DFT results

Crystal  Symmetry  Theory  Calculated bandgap energy [eV]
Fr2CuF6  I4/mmm  HSE06  2.03
Lu3SCl7  P3m1  HSE06  4.95